First-principles data

Within r2SCAN+rVV10, ZnBe2Te3 [Cmc21] is found to have a shear modulus of 36 GPa and a Young's modulus of 88 GPa.

Ti12Tl5C8 [P-6m2] was studied in DFT-r2SCAN, where its shear modulus equals 99 GPa.

ordered Hf₀.₁₂₅Ti₀.₈₇₅O₂ [P4̄2m, #111] was studied in DFT-r2SCAN, where its shear modulus equals 58 GPa and its Young's modulus equals 157 GPa.

Within DFT-r2SCAN, Sc₆Hf₂C₇ [Fm3̄m, #225] is found to have a shear modulus of 106 GPa and a Young's modulus of 259 GPa.

Within DFT-r2SCAN, ordered Hf₀.₅Zr₀.₅O₂ [P2₁/c, #14] is found to have a shear modulus of 100 GPa and a Young's modulus of 260 GPa.

Sc4MgSb4Te [Immm] was studied in r2SCAN+rVV10, where its shear modulus equals 38 GPa and its Young's modulus equals 97 GPa.

ullmannite-type PdSbS [P213] was studied in DFT-r2SCAN, where its shear modulus equals 36 GPa and its Young's modulus equals 97 GPa.

Within DFT-r2SCAN, ErScNi [P6̄2m, #189] is found to have a shear modulus of 21 GPa and a Young's modulus of 58 GPa.

Within r2SCAN+U, LiCuO₂ [P2₁/c, #14] is found to have a shear modulus of 57 GPa and a Young's modulus of 139 GPa.

Ti₅TaC₆ [C2/m, #12] was studied in DFT-r2SCAN, where its shear modulus equals 210 GPa and its Young's modulus equals 502 GPa.

Within r2SCAN+rVV10, RbLa₄InTe₄ [C2/m, #12] is found to have a shear modulus of 20 GPa and a Young's modulus of 52 GPa.

Within DFT-r2SCAN, YHf₂N₄ [I4̄2d, #122] is found to have a shear modulus of 75 GPa and a Young's modulus of 193 GPa.

Within DFT-r2SCAN, rock-salt PbTe [Fm-3m] is found to have a shear modulus of 26 GPa and a Young's modulus of 65 GPa. Experimentally, it has a shear modulus of 21.1 GPa (300 K, ultrasonic pulse-echo) and a Young's modulus of 54.1 GPa (rock salt, ultrasonic sound velocity).

BiAlWO₆ [Pna2₁, #33] was studied in DFT-r2SCAN, where its shear modulus equals 94 GPa and its Young's modulus equals 229 GPa.

Within DFT-r2SCAN, ScInTe₂ [R3̄m, #166] is found to have a shear modulus of 22.9 GPa and a Young's modulus of 56.2 GPa.

Within DFT-r2SCAN, PrAlO3 [Pm-3m] is found to have a shear modulus of 152 GPa and a Young's modulus of 370 GPa.